First-principles data

According to r2SCAN, a B dopant on a Si site in cubic cesium silicofluoride (Cs2SiF6) (space group Fm-3m) (substitution level 1/4) has a unit cell dimension a of 8.835 Å, an average distance from the dopant site to its 6 nearest neighbors of 1.606 Å and a volume change per atom of -0.983 %.

At the r2SCAN level, trigonal ZrHf2C2N (space group P3m1) shows a unit cell dimension a of 3.273 Å and a lattice parameter c of 8.015 Å.

At the HSE06 level, an In dopant on a Sr site in orthorhombic strontium dioxide (SrO2) (space group Cmcm) (substitution level 1/12) shows a unit cell dimension a of 5.172 Å, a b of 8.112 Å, a lattice parameter c of 4.895 Å, an average distance from the dopant site to its 8 nearest neighbors of 2.374 Å and a volume change per atom of -1.399 %.

At the r2SCAN level, a Cr dopant on a Ni site in γ-dinickel orthosilicate (substitution level 1/16) shows a unit cell dimension a of 8.051 Å, an average distance from the dopant site to its 6 nearest neighbors of 2.006 Å and a volume change per atom of 0.337 %.

According to PBEsol, a Ta dopant on a Nb site (site 3 of 3) in monoclinic VNb5 (space group C2/m) (substitution level 1/20) has a unit cell dimension a of 4.592 Å, a b of 13.60 Å, a lattice parameter c of 3.231 Å, an average distance from the dopant site to its 14 nearest neighbors of 2.990 Å and a volume change per atom of 0.075 %.

At the PBEsol level, Ca3Mg2Ga4 (space group C2/m) shows a unit cell dimension a of 11.36 Å, a b of 4.499 Å, a lattice parameter c of 8.801 Å, a mass density of 3.549 g cm⁻³, a mean distance to the closest neighbouring atom of 2.807 Å and a conventional-cell β of 111.3 degrees.

At the r2SCAN level, an As dopant on a N site (4-fold site) in tetragonal Ta4N5 (space group I4/m) (substitution level 1/20) shows a unit cell dimension a of 7.007 Å, a lattice parameter c of 4.269 Å, an average distance from the dopant site to its 4 nearest neighbors of 2.412 Å and a volume change per atom of 3.835 %.

At the r2SCAN level, an In dopant on a Ga site in hexagonal GaMg (space group P-6m2) (substitution level 1/18) shows a unit cell dimension a of 3.201 Å, a lattice parameter c of 4.425 Å, an average distance from the dopant site to its 12 nearest neighbors of 3.138 Å and a volume change per atom of 1.425 %.